DFT results

formula, space group, case, theory, remark, principal ⁷⁵As hyperfine value (smallest in size) [MHz], principal ⁷⁵As hyperfine value (middle in size) [MHz], principal ⁷⁵As hyperfine value (largest in size) [MHz]
low quartz (silica), -, "arsenic incorporated on the silicon sublattice complexed with a hydrogen interstitial, charge -1, spin 1/2, about C1 symmetry, nucleus: As with 3 O at 1.87 to 1.98 Å, part of the defect and with the most spin", HSE06, this charge is never the stable one; the isotropic part lacks core polarization; in a test radical the isotropic part was over 25% off the all-electron value, -154, -166, 706
zinc-blende GaAs, F-43m, "vacancy of As next to interstitial H, charge +1, spin 1/2, about Cs symmetry, nucleus: As with 4 Ga at 2.44 to 2.46 Å, 2.46 Å from the atom with the most spin", HSE06, this charge is never the stable one; the isotropic part lacks core polarization; in a test radical the isotropic part was over 25% off the all-electron value, 95.0, 99.9, 165
wurtzite AlN, P63mc, "As on Al's site, charge +1, spin 1/2, about Cs symmetry, nucleus: As with 4 N at 1.92 to 2.04 Å, part of the defect, 2.04 Å from the atom with the most spin", HSE06, this charge is never the stable one; the isotropic part lacks core polarization; in a test radical the isotropic part was over 25% off the all-electron value, 5537, 5545, 5597
beta-silicon nitride, -, "arsenic incorporated on the nitrogen sublattice, charge +1, spin 1/2, on the N site with 3 Si at a mean 1.73 Å, about C3h symmetry, nucleus: As with 3 Si at 2.18 Å, part of the defect and with the most spin", HSE06, this charge is never the stable one; the isotropic part lacks core polarization; in a test radical the isotropic part was over 25% off the all-electron value, -110, -110, 657
4H-silicon carbide, -, "arsenic incorporated on the silicon sublattice complexed with a carbon vacancy, 4H polytype, charge +2, spin 1/2, on the hexagonal site of C and the hexagonal site of Si, about C3v symmetry, nucleus: As with 3 C at 1.95 Å, part of the defect and with the most spin", HSE06, the isotropic part lacks core polarization; in a test radical the isotropic part was over 25% off the all-electron value, 1136, 1136, 1409
monoclinic ZrO2, P21/c, "As on O's site, charge +2, spin 1/2, on the O site with 3 Zr at a mean 2.09 Å, about C1 symmetry, nucleus: As with 1 O at 1.90 Å and 3 Zr at 2.58 to 2.86 Å, part of the defect and with the most spin", HSE06, this charge is never the stable one; the isotropic part lacks core polarization; in a test radical the isotropic part was over 25% off the all-electron value, -32.9, -46.9, 591